Simulation summary

At the HSE06+D3 level, S [R-3] shows a net moment of 0.00 μB/atom.